Within scalar-relativistic r²SCAN, an isolated pair of neutral N and Zr atoms (lowest electronic state found) is found to have an energy of the next electron configuration found above the lowest (0.8 Å apart) of 0.33 eV, an energy of the next electron configuration found above the lowest (0.9 Å apart) of 0.49 eV, an energy of the next electron configuration found above the lowest (1 Å apart) of 0.02 eV, an energy of the next electron configuration found above the lowest (1.1 Å apart) of 0.37 eV, an energy of the next electron configuration found above the lowest (1.2 Å apart) of 0.61 eV and an energy of the next electron configuration found above the lowest (1.3 Å apart) of 0.76 eV. Within scalar-relativistic r²SCAN, an isolated pair of neutral B and V atoms (lowest electronic state found) is found to have an energy of the next electron configuration found above the lowest (0.1 Å apart) of 0.18 eV, an energy of the next electron configuration found above the lowest (0.125 Å apart) of 0.25 eV, an energy of the next electron configuration found above the lowest (0.15 Å apart) of 0.76 eV, an energy of the next electron configuration found above the lowest (0.45 Å apart) of 0.98 eV, an energy of the next electron configuration found above the lowest (0.5 Å apart) of 0.92 eV and an energy of the next electron configuration found above the lowest (0.6 Å apart) of 0.86 eV.